According to DFT (LDA), Ir2CoNiAl4 [P4/mmm] has a density of states N(E) averaged over approximately EF ± 0.2 eV of 0.394 states/eV per atom.
At the HLE16 level, HfZr2S3Se3 [Cm] (remark: doubtful) shows an electron effective mass m* of 0.79 m_e.
According to DFT (r2SCAN), ScCo2C [P6222] (at 5 GPa) has an a-axis length of 4.673 Å, a c-axis length of 6.985 Å, a crystal density of 6.594 g cm⁻³, an average nearest-neighbour interatomic distance of 2.038 Å, a minimum first-shell coordination distance d_min of C of 1.847 Å and a maximum first-shell C–neighbour separation r_max of 1.847 Å.
At the DD-r2SCANH level, Na5CoSeO2 [P4/mmm] (remark: doubtful: the k-points may have missed a band edge, or a crossing of bands) shows a calculated E_gap of 3.3 eV.
According to rVV10, C36H32O4 [P-1] (P = 1 GPa) has a maximum first-shell H–neighbour separation r_max of 1.099 Å and a relative change in volume ΔV/V0 of -6.027 %.
At the MACE-MPA-0 (machine-learned potential) level, NbRh7 [Fm-3m] shows a lowest q = 0 optical phonon frequency ν_opt (minus sign if imaginary) of 95.30 1/cm.
At the hybrid DFT (HSE06) level, SrTeF6 [C2/m] shows a calculated minimum direct band gap of 5.671 eV.
At the hybrid DFT (HSE06) level, Sr6CTeCl6 [P4/mmm] (at the lattice parameters of Ca6CTeCl6) shows a calculated E_gap of 0.0 eV.